{"compound": "Ga_As defect near the Al₂O₃-on-In₀.₅Ga₀.₅As(110) interface", "system": "interface 2, lower (110) surface of In₀.₅Ga₀.₅As adjoining Al₂O₃: site 9.1 Å within In₀.₅Ga₀.₅As, bonded to 2 Ga + 2 In", "method": "HSE", "remark": "one site in one model; one charge is only metastable; this method missed its lab check; includes rebonding", "optical (vertical) defect level for charge +1 → 0, referenced to the valence band edge of In₀.₅Ga₀.₅As [eV]": 0.26, "lattice relaxation energy following the vertical +1 → 0 transition [eV]": 0.34, "mass-weighted structural difference between the equilibrium geometries in charge states +1 and 0 [amu^½ Å]": 11.9}
{"compound": "bare β-Si3N4(0001)", "system": "O atom (in CHO; bonded to C, and to Si of the surface) of reacted HCOOH (split into OH (on Si) and CHO (on N and Si)), coverage 0.67 per nm²", "method": "HSE06 ΔSCF on r2SCAN+rVV10 geometries", "remark": "its lab check passed, but had no case like this; the surface is metastable, as it has a lower form; other products may be lower; less sure, as electrons probably drifted into a level that the hole pulls down", "O 1s BE (vs. E_vac of the adsorbate-free surface, one-point calibration to experiment) [eV]": 539.07}
{"compound": "H-terminated Ge(100)-(2×1) (one H per dimer atom)", "system": "Ru atom (in HO3Ru; bonded to 3 O, and to 2 Ge of the surface) of reacted RuO4 (split into GeHO3Ru (with GeH from the slab, on Ge) and O (on Ge)), adsorption density 0.78 nm⁻²", "method": "r2SCAN+rVV10", "remark": "other products may be lower", "smallest bond length d(Ru–O) [angstrom]": 1.66, "Ru-O bond length (max) [angstrom]": 2.04, "d_min(Ru_ads–Ge_surf) [angstrom]": 2.53, "maximum bond length r_max(Ru–Ge_surf) [angstrom]": 2.56, "height h above the top non-H atom of the adsorbate-free slab [angstrom]": 0.4}
{"compound": "reaction 13/3 Al(CH3CH(CH2)CH3)3(g) + [RuCl2(CO)3]2(g) → Ru2Al3(s) + 4/3 AlCl3(g) + 13 CH3C(CH2)CH3(g) + 6 CO(g) + 13/2 H2(g)", "method": "optB88-vdW//rev-vdW-DF2", "remark": "this method missed its lab check, putting depositions too far uphill", "E_elec(products) − E_elec(reactants) [eV]": 8.36, "thermodynamic driving force as ΔG of reaction at 200 °C, each gas at 1 bar [eV]": -8.96, "thermodynamic driving force as ΔG of reaction at 300 °C, each gas at 1 bar [eV]": -12.09, "thermodynamic driving force as ΔG of reaction at 400 °C, each gas at 1 bar [eV]": -15.21}
{"compound": "IM2 in aqueous H₃PO₄/H₃O⁺ cleavage of the Si–N bond of the silicon nitride model cluster Si(NH₂)₂(OH)–NH₂", "system": "3 further explicit waters, etchant at 1 mol/L, its parts already together, associative path; at this point: adduct", "method": "ωB97M-V/SMD//B3LYP-D4", "Wiberg bond order between the central Si and the leaving N": 0.48, "IAO atomic charge at the Si centre [e]": 1.84, "IAO charge on the leaving N [e]": -0.77}
{"compound": "hydroxylated anatase TiO₂(001) at a terminal OH coverage of 4.7 nm⁻²", "system": "Ti atom (in Cl3Ti; bonded to 3 Cl, and to 2 O of the surface) of the adsorbed product of the step O-H* + TiCl4 → O-TiCl3* + HCl, adsorption density 0.78 nm⁻²", "method": "PBEsol ΔSCF on r2SCAN+rVV10 geometries", "remark": "not checked against measurements; the real surface's full reconstruction is left out; the product may have lower forms; less sure for a transition metal in a compound", "Ti 2p3/2 core-level shift with respect to Ti bound to 4 Cl atoms in gaseous TiCl₄ [eV]": -1.90}
{"compound": "wurtzite AlN", "space_group": "P63mc", "system": "interstitial H next to interstitial N, charge +1, C1 symmetry", "method": "PBEsol at r2SCAN's lattice", "H–N bond length at the defect [angstrom]": 1.052, "d(H···N) from the defect H to the closest acceptor it faces [angstrom]": 2.015}
{"compound": "GaN (gallium nitride)", "system": "P_{N}–Mn_{Ga}, charge +1, spin 3/2, about Cs symmetry, nucleus: Ga with 4 N at 1.92 to 1.99 Å, 2.92 Å from the atom with the most spin", "method": "HSE", "nuclear quadrupole coupling constant (NQCC) of gallium-69 [MHz]": 18.2, "ηQ": 0.50, "net spin within the atom's Voronoi cell [electrons]": 0.004, "s-projected spin magnetization within the atom's PAW sphere [electrons]": 0.003, "atomic p spin population ρp (PAW sphere) [electrons]": 0.003}
{"compound": "H at an interstitial site in amorphous In-Ga-Zn oxide (In:Ga:Zn = 1:3:6 at. ratio)", "system": "154-atom cell, configuration 1", "method": "r2SCAN + transition-state theory", "remark": "a learned potential made the glass; the activation energy is too high, to judge by measurements", "diffusion activation energy of the defect (charge state +1, 100–400 °C) [eV]": 1.05, "log10 D0 (cm²/s), q = +1, 100–400 °C": -1.6}
{"compound": "amorphous In-Ga-Zn-O (In:Ga:Zn = 1:3:2)", "system": "O atom (bonded to 1 In and 2 Zn; 2.63 Å from the defect) at an O vacancy (charge +2; the missing O was bonded to 1 In and 2 Ga; nearest metals Ga at 2.4 Å, In at 2.5 Å, Ga at 2.5 Å, Zn at 2.9 Å and Zn at 3.3 Å)", "method": "HSE06 on r2SCAN geometries", "remark": "such values missed their lab check; a learned potential made the glass", "¹⁷O quadrupolar coupling constant C_Q [MHz]": 4.99}
{"compound": "4H-silicon carbide", "space_group": "#186", "system": "P_{C}–Mg_{Si}, on the quasi-cubic site of C and the quasi-cubic site of Si, net spin 2 μB at charge +1 and 1 μB at charge 0", "method": "DD-r2SCAN", "remark": "the spin is unsure; such values missed their lab check", "FWHM at 0 K of the luminescence from electron capture by a centre of charge +1 [eV]": 0.40}
{"compound": "Si on Hf's site near the interface of monoclinic HfO2(001) on amorphous SiO2", "system": "distance from interface 1 into m-HfO₂: 1.3 Å, site bonded to 7 oxygen atoms", "method": "HSE", "remark": "one site in one model; a metastable level; this method missed its lab check", "thermodynamic transition level ε(0/-1) relative to the valence band maximum of amorphous SiO₂ [eV]": 6.01, "trap depth below the conduction band of amorphous SiO₂, 0/-1 transition [eV]": 1.46, "CTL (-1/-2) relative to the m-HfO₂ VBM [eV]": 4.75, "E_CBM(monoclinic HfO₂) − ε(-1/-2) [eV]": 0.93, "thermodynamic transition level ε(-1/-2) relative to the valence band maximum of amorphous SiO₂ [eV]": 5.30, "trap depth below the conduction band of amorphous SiO₂, -1/-2 transition [eV]": 2.17}